| Compound | Symmetry | System | Theory | Remark | Result |
|---|---|---|---|---|---|
| a-In–Ga–Zn–O with cation ratio In:Ga:Zn = 2:1:2 | - | H atom (neighbours Zn at 1.71 Å (which has 3 O), Zn at 1.73 Å (3 O); nearest O at 2.71 and 2.90 Å) at an O vacancy holding two H (charge +2; as one H on metal and a hydroxyl; the missing O was bonded to 1 In, 1 Ga and 2 Zn; nearest metals Zn at 1.8 Å, Zn at 2.0 Å, Ga at 2.2 Å, In at 2.9 Å and Zn at 3.3 Å) | r²SCAN | such values missed their lab check, which had only other elements; a learned potential made the glass | ²H QCC (C_Q) -0.039 MHz; electric-field-gradient (EFG) asymmetry η 0.89 |
| SiGe (F-43m) with Pb replacing 3.12% of the Si atoms (7.3×10²⁰ cm⁻³) | - | chemically ordered alloy, periodic neutral impurities, r2SCAN lattice of the undoped host, spin-orbit coupling neglected | HSE06 on r²SCAN geometries | not checked against measurements | VBM energy of the doped crystal relative to the pristine VBM, after alignment at the host cores 0.062 eV; band-unfolding weight of the VBM state 95 %; Pb contribution to the valence band maximum 3.9 %; CBM shift upon doping, with host-core alignment -0.007 eV; conduction-band-edge spectral weight after doping 95 %; Pb share of the CB edge 2.1 % |
| monoclinic (P21/c) phase of ZrO2 doped with Si at 6.25% of cation sites in a planar arrangement filling adjacent cation layers in sequence, perpendicular to the polar phase's c axis | - | Zr30Si2O64 periodic cell, no epitaxial constraint, relaxed lattice | HSE | not checked against measurements | calculated bandgap (counting any defect levels) 5.5 eV |
| single Mo adatom on the Ru_0.75Pb_0.25 top layer of Ru(0001) | - | - | GGA-PBEsol | the adatom is metastable, as it's lower once it enters or rearranges the surface; the added element's arrangement is assumed | energy change for site exchange with a surface atom -2.181 eV |
| dimerized Si(100)-(2×1) surface saturated with one Cl atom per dimer atom | - | (dimethylamino)trimethylsilane adsorbed, surface cell area 1.18 nm² | transition-state theory on optB88-vdW//r²SCAN+rVV10 | not checked against measurements | common logarithm of k_des in s⁻¹ for the molecularly adsorbed species leaving intact at 150 °C 10.7; common logarithm of k_des in s⁻¹ for the molecularly adsorbed species leaving intact at 250 °C 11.9; common logarithm of k_des in s⁻¹ for the molecularly adsorbed species leaving intact at 350 °C 12.7 |
| gas-phase reaction Rh(MeCp)(chd) + H2 → RhH(chd) + MeCpH | - | chd: 1,3-cyclohexadiene | ωB97M(2)//PBE0-D3(BJ) | not checked against measurements | reaction enthalpy ΔH_r at T = 298 K 273.7 kJ mol⁻¹ |
| single gas-phase pair of neutral Be and Ar atoms | - | lowest-energy electronic solution found, interaction potential in units of the bare nucleus–nucleus Coulomb energy | scalar-relativistic r²SCAN | not checked against measurements | Coulomb screening function at an internuclear distance of 1.3 Å 0.0109; Coulomb screening function at an internuclear distance of 1.4 Å 0.00809; Coulomb screening function at an internuclear distance of 1.5 Å 0.00620; Coulomb screening function at an internuclear distance of 1.6 Å 0.00489; Coulomb screening function at an internuclear distance of 1.8 Å 0.00331; Coulomb screening function at an internuclear distance of 2 Å 0.00240 |
| β-Si3N4(0001) with 6.0 OH/nm² and 6.0 NH/nm² | - | reaction O-H* + MoCl5 → O-MoCl4* + HCl, surface cell area 1.50 nm² | HSE06-D3(BJ)//r²SCAN+rVV10 | r2SCAN+rVV10 missed its lab check on barriers; a higher saddle may lie on the way; the slab has a lower form | transition-state energy referenced to the reactants at infinite separation 0.02 eV |
| monoclinic Pd2PbBi | Cm | crystal structure from r2SCAN, cell edges c, a, b in order of increasing length | HSE06 + Boltzmann transport with a constant mean free path | not checked against measurements | relative resistivity change in a transverse magnetic field (orbital effect, averaged over three axes, B times mean free path of 100 T nm) 2.7 %; relative resistivity change in a transverse magnetic field (orbital effect, averaged over three axes, B times mean free path of 1000 T nm) 54 %; longitudinal orbital magnetoresistance Δρ/ρ at Bℓ = 100 T nm, averaged over three axes 1.3 %; longitudinal orbital magnetoresistance Δρ/ρ at Bℓ = 1000 T nm, averaged over three axes 25 % |
| ZrO2 | Pca21 | Be on Zr's site | DD-RSH-CAM | this charge state isn't settled | closest beryllium–oxygen distance, charge state +3 1.61 Å; off-center displacement of Be (charge state +3) 0.93 Å; closest beryllium–oxygen distance, charge state +1 1.58 Å; off-center displacement of Be (charge state +1) 1.02 Å; closest beryllium–oxygen distance, charge state 0 1.62 Å; off-center displacement of Be (charge state 0) 0.83 Å |
| the reaction cyclo[CH(Si)CHCHCHCH]* → (Cp)* + Si* on Ni-terminated δ-Ni2Si(100) (axes b < a < c) | - | - | rev-vdW-DF2 | this method missed its lab check | activation energy from the adsorbed reactant 0.67 eV |
| gaseous ZnMe(SMe) | - | name: (methanethiolato)(methyl)zinc | ωB97M-V//ωB97X-D3(BJ) | - | energy change of the cation on relaxation from the neutral geometry -0.14 eV |
| gas-phase dissociative electron attachment e⁻ + GeMe3I → GeMe3 + I⁻ | - | - | r²SCAN-D4//ωB97X-D3(BJ) | not checked against measurements | thermodynamic threshold (T = 0 K) 0.13 eV |
| Ir(111) slab with a CN adsorbate layer | - | supercell area of 1.03 nm² | rev-vdW-DF2 | - | average formation energy ΔE_form per adsorbed species at 1.0 adsorbates/nm², with gaseous CH4, NH3 and H2 as references 2.42 eV; average formation energy ΔE_form per adsorbed species at 1.9 adsorbates/nm², with gaseous CH4, NH3 and H2 as references 2.42 eV; average formation energy ΔE_form per adsorbed species at 3.9 adsorbates/nm², with gaseous CH4, NH3 and H2 as references 2.47 eV; average formation energy ΔE_form per adsorbed species at 5.8 adsorbates/nm², with gaseous CH4, NH3 and H2 as references 2.52 eV; average formation energy ΔE_form per adsorbed species at 6.8 adsorbates/nm², with gaseous CH4, NH3 and H2 as references 2.58 eV; average formation energy ΔE_form per adsorbed species at 7.8 adsorbates/nm², with gaseous CH4, NH3 and H2 as references 2.67 eV |
| uncovered (111) face of copper | - | surface Cu atom (bonded to 9 Cu, and to F of the adsorbate; 0.1 Å above the adsorbate-free surface's top heavy atom) beside intact adsorbed AlMe2F, adsorption density 1.14 nm⁻² | r²SCAN on r²SCAN+rVV10 geometries | - | Bader charge on Cu in the ground state 0.13 e; Bader charge on core-ionised Cu, counting the hole's positive charge 0.64 e |
| amorphous oxide of Ga and Zn in the atomic ratio 1:5 | - | Zn atom (bonded to 4 O at 1.91 to 2.02 Å) (the 3rd highest in coupling of 3 such), quenched sample no. 1, free of defects | HSE06 on r²SCAN geometries | such values missed their lab check; a learned potential made the glass | ⁶⁷Zn NQCC (C_Q) -20.7 MHz |
| wurtzite CoO(0001) with 5.7 bridging OH per nm² (a model of native cobalt oxide) | - | bis(ethylcyclopentadienyl)ruthenium adsorbed on a full inhibitor layer of aniline (bound by aniline + OH* → C6H6N* + H2O; 3.6 per nm²), less one molecule per cell,, surface cell area 1.40 nm² | r²SCAN+rVV10 | not checked against measurements; includes a rearrangement of the surface; the reference layer relaxed to a lower form | molecular adsorption energy, E(surface + molecule) − E(surface) − E(molecule) -1.09 eV |
| amorphous Al2O3 with 7.2 OH per nm², carrying the product of O-H* + RuO4 → O-RuO3(OH)* | - | H2 adsorbed, surface cell area 1.11 nm² | r²SCAN+rVV10 | one patch of a glass that a learned potential made; the slab has a lower form | shortest H(molecule)–H(surface) distance 2.09 Å; adsorbate net charge from Bader analysis 0.01 e |
| methylated amorphous SiO2 (a model of SiOCH), with 2.8 Si-CH3 and 1.4 OH per nm² | - | reaction O-H* + SiH(NMe2)3 → O-SiH(NMe2)2* + HNMe2 (SiH(NMe2)3 = tris(dimethylamino)silane), 1.45 nm² cell, gas at 10 Pa | transition-state theory on ωB97M-V//r²SCAN+rVV10 | r2SCAN+rVV10 missed its lab check on sticking probabilities; a higher saddle may lie on the way; one patch of a glass that a learned potential made; the slab may have a lower form | log10 of net reaction events per site per second at 150 °C, disregarding competing reactions 0.0; log10 of net reaction events per site per second at 250 °C, disregarding competing reactions -0.6; log10 of net reaction events per site per second at 350 °C, disregarding competing reactions -1.0; log10 of net reaction events per site per second at 450 °C, disregarding competing reactions -1.3 |
| surface reaction MoI(ads) + H(ads) → Mo(ads) + HI(ads) on Mo(110) | - | - | optB88-vdW//rev-vdW-DF2 | this method puts whole depositions too far uphill | Δ_rE for separately adsorbed species 2.32 eV |
| gas-phase reaction RuCp(allyl)(CO) → Ru(allyl)(CO) + Cp | - | - | PBE0-D3(BJ) | - | shortest Ru-C distance to the leaving group in the reactant geometry 2.209 Å; largest Ru-C separation between the centre and the leaving ligand in the reactant 2.246 Å; total WMBO to the leaving ligand 1.33; net Bader charge on the leaving group in the reactant -0.24 e; vertical electronic dissociation energy (unrelaxed fragments) 520 kJ mol⁻¹ |
| RhAl | Pm-3m | Cl trapped at a vacancy of Rh, Cl next to 8 Al and 5 Rh, including the vacancy's formation, Cl taken from HCl with release of H2, removed Rh referred to the pure element | RPBE on rescaled r²SCAN geometries | not checked against measurements | solution energy without ZPE correction 5.52 eV; solution energy E_sol with r²SCAN ZPE 5.50 eV |
| a-In–Ga–Zn–O with cation ratio In:Ga:Zn = 4:2:3 | - | O atom (bonded to 2 In and 1 Ga; 3.27 Å from the defect) at an O vacancy (charge 0; the missing O was bonded to 2 In and 1 Ga; nearest metals Ga at 1.4 Å, In at 1.8 Å, In at 2.3 Å, Zn at 2.7 Å and Zn at 3.4 Å) | r²SCAN | such values missed their lab check; a learned potential made the glass | NQCC C_Q for ¹⁷O 5.34 MHz; electric-field-gradient (EFG) asymmetry η 0.30 |
| the reaction Al(N(CH3)2)2F* → Al(N(CH3)2)F* + N(CH3)2* on Al/Ir-terminated IrAl(110) | - | - | harmonic transition-state theory on rev-vdW-DF2 | this method missed its lab check on barriers | base-10 logarithm of the forward reaction rate constant in s⁻¹ at 200 °C 4.9; base-10 logarithm of the forward reaction rate constant in s⁻¹ at 300 °C 6.4; base-10 logarithm of the forward reaction rate constant in s⁻¹ at 400 °C 7.5; log10(k_rev/s⁻¹) at 300 °C, per site at unit coverages 7.0; base-10 logarithm of the reactive sticking coefficient at 300 °C 0.0 |
| splitting of chemisorbed AlH(CH3) into adsorbed Al(CH3) and a hydrogen adatom on Al-terminated Al3Ti(110) | - | - | rev-vdW-DF2 | this method puts whole depositions too far uphill | Δ_rE for separately adsorbed species 0.03 eV |
| reaction Cu(acac)2* → Cu(CH3C(O)CHC(CH2)O)(acac)* + H* on Al-terminated θ-CuAl2(001) precovered with 15.9 Al per nm² | - | 1.83 nm² cell, acac: acetylacetonate | r²SCAN+rVV10//rev-vdW-DF2 | the same calculation in rev-vdW-DF2 missed its lab check on clean surfaces' barriers; the clean surface was searched harder than the layer | TS energy shift, covered minus clean surface, gas-referenced 0.26 eV |
| gaseous CoCl2(OMe2) | - | name: dichloro(dimethyl ether)cobalt | ωB97M-V//ωB97X-D3(BJ) | - | Co 3d contribution to the hole orbital after ionisation without geometry relaxation 76 %; Cl 3p contribution to the hole orbital after ionisation without geometry relaxation 22 %; hole-orbital RMS radius (vertical ionisation) 1.3 Å |
| cubic RhSi | P2_13 | unsupported Ø 0.45 nm nanowire with [111] axial orientation, made, 10 atoms/cell, cell formula Rh5Si5, 300 K, I ∥ wire axis | RPBE on rescaled r²SCAN geometries | not checked against measurements; partly reconstructed from the ideal cut; very sensitive to the Fermi level | ballistic-limit conductance (chemical potential shift Δμ = -0.2 eV) 0.150 G₀; ballistic-limit conductance (chemical potential shift Δμ = -0.1 eV) 1.28 G₀; ballistic-limit conductance (chemical potential shift Δμ = +0.1 eV) 1.92 G₀; ballistic-limit conductance (chemical potential shift Δμ = +0.2 eV) 2.11 G₀ |
| the gas-phase dissociative electron attachment e⁻ + ScCl3(NHMe2) → ScCl2(NHMe2) + Cl⁻ | - | - | ωB97M-V//ωB97X-D3(BJ) | not checked against measurements | thermodynamic threshold (T = 0 K) 1.74 eV |
| the aqueous oxidation of the Si-Si bond of SiH2-SiH2 in the ring SiH2(SiH2)4 (a cluster model of amorphous silicon) by HO2⁻ | - | 3 further explicit waters, etchant at 1 mol/L, multistep oxidation | LC-ωPBE-D3(BJ)/SMD//B3LYP-D4 | this method missed its lab check | ΔG_RC relative to isolated reactants (T = 25 °C) 20.3 kJ mol⁻¹; G_rel of the 1st TS (forming Si–O bond, 25 °C, zero at separated reactants) 32.6 kJ mol⁻¹; G_rel of the intermediate (adduct, 25 °C, separated reactants as reference) 20.6 kJ mol⁻¹; G(TS2) − G(separated reactants) for Si–O bond making, Si–Si and O–O bond breaking and H transfer at 25 °C 79.9 kJ mol⁻¹; ΔG(separated reactants → product complex) at 25 °C -485.6 kJ mol⁻¹ |
| c-BN | - | Zn substituting for B, in the q = -1 charge state | r²SCAN | such values missed their lab check | average change in nitrogen 1s binding energy from its perfect-crystal value for 4 atoms 1.8 Å from the defect center (initial-state approximation) -1.79 eV |
| free-standing (-101) slab of monoclinic (P21/c) HfO2 with 8 cation layers | - | 1 × 3 O removed and 1 × 2 N added per 35 Å² of each surface | HSE06 on r²SCAN+rVV10 geometries | this method missed its lab check; the k-mesh can miss a band edge | ionisation energy I from bulk E_v (mean of top and bottom faces) 7.71 eV |